Calculated properties

r²SCAN shifted to the HSE06 gap predicts that BaBeTh$_{2}$N$_{4}$ (space group Cmcm, no. 63) has a computed onset above band gap of 0.70 eV, an onset of direct absorption at 10 per μm of 3.29 eV, a direct absorption at 589 nm of 0.00 per μm and an efficiency of an ideal solar cell 0.5 μm thick by direct absorption of 8.4 %.
r²SCAN shifted to the HSE06 gap gives La₂MnCdAs₂O₂ (space group No. 115) a computed onset above band gap of 0.11 eV, an onset of direct absorption at 10 per μm of 2.34 eV, a direct absorption at 589 nm of 0.92 per μm and an efficiency of an ideal solar cell 0.5 μm thick by direct absorption of 20.3 %.
r²SCAN shifted to the HSE06 gap gives CsCuSnF6 (space group P312) a computed onset above band gap of 0.40 eV, an onset of direct absorption at 10 per μm of 7.77 eV, a direct absorption at 589 nm of 0.00 per μm and an efficiency of an ideal solar cell 0.5 μm thick by direct absorption of 8.8 %.
r²SCAN+rVV10 shifted to the HSE06 gap predicts that C$_{16}$H$_{14}$Cl$_{3}$N$_{3}$O (space group P-1, no. 2) has a computed onset above band gap of 0.02 eV, an onset of direct absorption at 10 per μm of 2.95 eV, a direct absorption at 589 nm of 0.00 per μm and an efficiency of an ideal solar cell 0.5 μm thick by direct absorption of 4.7 %.
r²SCAN+rVV10 shifted to the HSE06 gap gives K3La3HfSe8 (space group R-3m) a computed onset above band gap of 0.40 eV, an onset of direct absorption at 10 per μm of 3.21 eV, a direct absorption at 589 nm of 0.00 per μm and an efficiency of an ideal solar cell 0.5 μm thick by direct absorption of 7.6 %.
r²SCAN shifted to the HSE06 gap+SOC gives Pb$_{5}$SnBr$_{12}$ (space group C2/m, no. 12) a computed onset above band gap of 0.50 eV, an onset of direct absorption at 10 per μm of 3.54 eV, a direct absorption at 589 nm of 0.00 per μm and an efficiency of an ideal solar cell 0.5 μm thick by direct absorption of 7.1 %.
r²SCAN shifted to the HSE06 gap gives AuCrGeSe$_{3}$ (space group Cmcm, no. 63) a computed onset above band gap of 0.34 eV, an onset of direct absorption at 10 per μm of 1.57 eV, a direct absorption at 589 nm of 29 per μm and an efficiency of an ideal solar cell 0.5 μm thick by direct absorption of 20.8 %.
r²SCAN+rVV10 shifted to the HSE06 gap predicts that Rb3Al2Bi3 (space group Cmcm) has a computed onset above band gap of 0.03 eV, an onset of direct absorption at 10 per μm of 1.83 eV, a direct absorption at 589 nm of 25 per μm and an efficiency of an ideal solar cell 0.5 μm thick by direct absorption of 26.7 %.
r²SCAN+rVV10 shifted to the HSE06 gap gives ThPoS (space group Pnma, no. 62) a computed onset above band gap of 0.43 eV, an onset of direct absorption at 10 per μm of 2.13 eV, a direct absorption at 589 nm of 9.1 per μm and an efficiency of an ideal solar cell 0.5 μm thick by direct absorption of 13.9 %.
r²SCAN+rVV10 shifted to the HSE06 gap predicts that RbSm$_{2}$Ag$_{3}$Se$_{5}$ (space group Cmcm, no. 63) (remark: 4f levels left out) has a computed onset above band gap of 0.24 eV, an onset of direct absorption at 10 per μm of 2.84 eV, a direct absorption at 589 nm of 0.64 per μm and an efficiency of an ideal solar cell 0.5 μm thick by direct absorption of 18.2 %.
r²SCAN shifted to the HSE06 gap+SOC predicts that AgIn$_{2}$Te$_{3}$At (space group Cm, no. 8) has a computed onset above band gap of 0.15 eV, an onset of direct absorption at 10 per μm of 2.04 eV, a direct absorption at 589 nm of 12 per μm and an efficiency of an ideal solar cell 0.5 μm thick by direct absorption of 26.7 %.
r²SCAN+U shifted to the HSE06 gap gives LuTiO3 (space group Cc) a computed onset above band gap of 0.19 eV, an onset of direct absorption at 10 per μm of 2.32 eV, a direct absorption at 589 nm of 7.2 per μm and an efficiency of an ideal solar cell 0.5 μm thick by direct absorption of 25.2 %.